Simulation summary

We ran r2SCAN+rVV10 on Pd_Pb in rock-salt PbSe in #225 (1 in 16) (remark: doubtful) and found that its ΔE_sub is 2.12 eV.
We ran rev-vdW-DF2 on Na substituting for Ge in β-MoGe2 in I4/mmm (1 in 18) (remark: doubtful: it includes the strain energy of another functional's geometry) and found that its ΔE_sub is 1.74 eV.
We ran DFT (PBEsol) on Pb substituting for Ti (7-fold site) in Ti5Se4 in I4/m (1 in 15) and found that its ΔE_sub is 3.71 eV.
When Pb substituting for Mn in L12 MnNi3 in Pm-3m (1 in 8) is calculated with PET-OMat-S (machine-learned potential), the ΔE_sub is 1.51 eV.
We ran r2SCAN meta-GGA on O_N in Fe7GaN2 in #225 (1 in 8) (remark: doubtful: it includes the strain energy of another functional's geometry) and found that its ΔE_sub is -1.02 eV.
We ran r2SCAN meta-GGA on Cd_Cu (site 2 of 2) in KCu2NbSe4 in #6 (1 in 8) and found that its ΔE_sub is 1.02 eV.
When Ag_In in Pt9ZnIn2 in #123 (1 in 4) is calculated with DFT (PBEsol), the ΔE_sub is 1.81 eV.
When Se_V in t-LaVO4 (1 in 8) is calculated with HSE06 hybrid DFT (remark: doubtful: it includes the strain energy of another functional's geometry), the ΔE_sub is 8.84 eV.
We ran r2SCAN+SOC on Sr_Y (15-fold site) in Y5Si3 in #193 (1 in 20) (remark: doubtful: it includes the strain energy of another functional's geometry) and found that its ΔE_sub is 1.08 eV.
When S_Cl (site 1 of 6) in KTcCl3 in #9 (1 in 24) is calculated with r2SCAN meta-GGA, the ΔE_sub is 0.93 eV.
We ran r2SCAN+rVV10 on Ni_Rh in C15 LaRh2 (1 in 16) and found that its ΔE_sub is 0.43 eV.
We ran r2SCAN meta-GGA on Rh_Mo in D019 MoIr3 (1 in 6) and found that its ΔE_sub is 1.72 eV.